First-principles data

crystal, space group, system, theory, remark, result
AlTi3N2, "P63/mmc, hexagonal", -, isotropic Eliashberg theory in r2SCAN, -, superconducting T_c within the isotropic approximation to Eliashberg theory 3.4 K
YNi2Ga2, "P4/nmm, tetragonal", -, r2SCAN+rVV10, -, "signed spin polarisation of the current (majority +, minority −) 0.00 %; root-mean-square Fermi speed ⟨v_F²⟩^(1/2) 4.66 10⁵ m/s; smallest principal plasma frequency 3.59 eV; ρλ 11.1 10⁻¹⁶ Ω m²; resistivity–mean free path product along the most favorable axis 9.1 10⁻¹⁶ Ω m²; ρλ figure of merit along the least favorable axis 19.9 10⁻¹⁶ Ω m²"
MgMn2Sb2, "P-3m1, trigonal", -, Boltzmann equation in r2SCAN, without scattering by spins, "ratio of largest to smallest principal lattice thermal conductivity at 300 K from the phonon Boltzmann equation at the r²SCAN level 1.16; lowest directional κ_L at 300 K (r2SCAN, phonon BTE) 1.41 W m-1 K-1; average κ_L (r2SCAN, 300 K) 1.56 W m-1 K-1"
HgCrTeO6, "C2/c, monoclinic", -, HSE06, -, calculated bandgap 2.85 eV
In2(CN2)3, "R-3c, rhombohedral", -, r²SCAN, -, "phonon thermal conductivity κ_ph in the direction where it is highest, from the Boltzmann equation with r2SCAN at 300 K 6.67 W m-1 K-1"
Zr4AlN2, "Cmcm, orthorhombic", -, r²SCAN, -, theoretical density 6.29 g/cm^3; energy relative to competing phases 52 meV per atom; cohesive energy of the solid 6.41 eV atom⁻¹; N(E_F) 0.37 per eV per atom
Y2PdGe, Amm2, -, r²SCAN, -, theoretical density 6.48 g/cm^3; energy relative to competing phases 17 meV per atom; cohesive energy of the solid 5.02 eV atom⁻¹; N(E_F) 0.40 per eV per atom
TmBiO3, R3c, -, PBE0, -, formation enthalpy -2.44 eV atom⁻¹
michenerite (BiPdTe), -, -, "Eliashberg theory (on r2SCAN's linear response, with PBEsol's spin-orbit correction)", -, "λ⟨ω²⟩ 64.5 meV²; Allen-Dynes logarithmic average frequency ω_ln (r2SCAN, any SOC correction included) 9.9 meV"
LaAuO3, "P21/c, monoclinic", -, r²SCAN, -, formation enthalpy -2.02 eV atom⁻¹
(0001) Mg7Sn surface, "P-6m2, hexagonal", -, r²SCAN, -, surface energy γ 0.55 J/m2
Zn2Al2O5, "R3m, rhombohedral", "temperature: 300, mass of: Al, mass: 69.7", "Boltzmann equation in r2SCAN, with Al's mass set to 69.7", -, "r2SCAN Boltzmann-transport lattice thermal conductivity κ_lat at 300 K, averaged over x, y and z, with the mass of one element artificially changed 14.49 W m-1 K-1; lattice thermal conductivity along the most conductive direction at 300 K (BTE, r2SCAN, atomic mass of one element changed) 15.97 W m-1 K-1; smallest principal component of the lattice thermal conductivity tensor at 300 K from the Boltzmann transport equation with r²SCAN and a modified mass for one element 11.53 W m-1 K-1; ratio of κ_ph along the most conductive direction to that along the least conductive at 300 K with one element assigned a different mass (Boltzmann transport, r²SCAN meta-GGA) 1.38; κ_lat (avg., isotopically pure, 300 K, r2SCAN-BTE, mass of one element modified) 14.80 W m-1 K-1; mean relative phonon linewidth at 300 K (BTE, r2SCAN, one element's mass changed) 2.24 %"
KInTe2, "I4/mcm, tetragonal", -, r2SCAN+rVV10, -, average electron effective mass 0.30 mₑ
Cu2HgGeTe2Se2, C2, -, r2SCAN+rVV10, -, "mean free path above which phonons carry half of the heat at 300 K (Boltzmann transport, r²SCAN) 56.7 nm; relative weight of four-phonon processes in the scattering of heat-conducting phonons at 300 K (r2SCAN Boltzmann transport) 22.8 %"
SrAuGa, "Pnma, orthorhombic", spin-orbit: if heavy, "Eliashberg theory (on r2SCAN's linear response, with PBEsol's spin-orbit correction)", -, "r2SCAN superconducting coherence length in the clean limit, including any spin-orbit correction 775 nm; λ⟨ω²⟩ 55.8 meV²"
HfTi2N4, "Pnma, orthorhombic", -, r²SCAN, -, theoretical density 7.66 g/cm^3; energy relative to competing phases 76 meV per atom; cohesive energy of the solid 6.67 eV atom⁻¹